Calculated properties

W-Pt compound WPt8 (I4/mmm) | DFT (r2SCAN) | cell length a 8.383 Å | lattice parameter c 3.913 Å | theoretical density 21.07 g/cm³ | average nearest-neighbor distance ⟨dNN⟩ 2.725 Å | minimum interatomic distance 2.696 Å
La-Ir-Al compound LaIr2Al3 (Cmcm), neutral Al-on-La antisite, 24-atom host supercell, chemical potentials taken from the elemental phases | OFR2 (remark: doubtful: it includes the strain energy of another functional's geometry) | formation energy 2.9 eV
Be2ZnSe3 (Cc), Sb substituting for Se (site 1 of 3), 1 in 18 | DFT (r2SCAN) | substitution energy E_sub 3.3 eV
Pd2NiSb6 (P-31m) | MACE-MPA-0 (machine-learned potential) | volume per atom 24 A^3/atom
Cu2Sb-type AlMnGe, substitutional Ga impurity at the Al site, site fraction 1/8 | DFT (r2SCAN) | cell length a 3.867 Å | lattice parameter c 5.964 Å | average nearest-neighbor distance at the 9-coordinate dopant site 2.671 Å | change in average atomic volume 0.276 %
FrTlCl3 (R-3), Cs substituting for Fr, 1 in 6 | hybrid DFT (HSE06) | computed energy separation between the highest filled and lowest empty states 2.225 eV
Sr-Pd-In-Ga compound SrPdIn2Ga2 (Cmc21) | DFT (r2SCAN) | average distance from Ga to the nearest atom 2.799 Å
V-Fe-Ir compound V6FeIr (Pm-3), neutral Fe-on-vanadium antisite, 32-atom host supercell, chemical potentials taken from the elemental phases | PET-OMat-S (machine-learned potential) | formation energy 0.4 eV
Mn-Ir compound Mn5Ir (P-62m), (10-10) face, slab thickness = 15.1 Å | DFT (PBEsol) | mean density of states in a window of roughly ±0.2 eV centred on EF 1.180 states/eV per atom
tiemannite (HgSe), substitutional Au impurity at the Hg site, site fraction 1/16 | DFT (LDA) | computed energy separation between the highest filled and lowest empty states 0.000 eV
Mg3BN3(110) (P4/mmm), slab thickness = 6.5 Å | HSE12s | ionization energy 4.5 eV
zircon-type ScAsO4 (I41/amd) | SCAN | computed bandgap energy 4.4 eV
Ba-Mn-Al compound BaMnAl3 (Pm-3m), neutral Ba-on-Al antisite, 40-atom host supercell, chemical potentials taken from the elemental phases | DFT (r2SCAN) | formation energy 2.4 eV
Mg-La-Y compound Mg5La2Y (I4/mmm), (110) face, slab thickness = 7.7 Å | DFT (r2SCAN) | average nearest-neighbor distance ⟨dNN⟩ 3.170 Å | height difference between the highest and lowest nuclei in the film 5.221 Å | minimum interatomic distance 3.017 Å
Hf4C3Ge (P63/mmc), neutral Hf vacancy (6-fold site), 48-atom cell, from the pure elements | MACE-MPA-0 (machine-learned potential) | formation energy 6.9 eV
SnF3 (Fm-3m), Si substituting for Sn (site 2 of 2), 1 in 8 | DFT (LDA) (remark: doubtful: it includes the strain energy of another functional's geometry) | substitution energy E_sub 0.9 eV
Pd-In-Al compound Pd8InAl2 (C2/m) | PET-OMat-S (machine-learned potential) (remark: without LO-TO splitting) | maximum zone-center phonon frequency (no LO-TO splitting) 300 cm-1
Hf4FeSi (P4/mcc), (110) surface, 9.0 Å film | r2SCAN+rVV10 | computed bandgap energy 0.0 eV
TaTi2C2N (P-3m1) | DFT (r2SCAN) | mean density of states in a window of roughly ±0.2 eV centred on EF 0.335 states/eV per atom
MnRhP (manganese rhodium phosphide) (P31m) | HISS | mean density of states in a window of roughly ±0.4 eV centred on EF 0.353 states/eV per atom | spin polarization near the Fermi level -14.11 % | max. atomic spin moment ms 4.075 μB
V-Ru compound V8Ru (I4/mmm), (110) face, slab thickness = 6.3 Å | DFT (r2SCAN) | surface energy σ 3.0 J m⁻²
γ-CuTi, substitutional Ta impurity at the Ti site, site fraction 1/16 | DFT (PBEsol) | mean density of states in a window of roughly ±0.4 eV centred on EF 0.581 states/eV per atom
MnLiNaBr2Cl2 (Pm) | DFT (PBEsol) | heat of formation -1.4 eV per atom
YCuIn (P-62m), (10-10) surface, 12.9 Å film | hybrid DFT (HSE06) | E_vac − EF 3.3 eV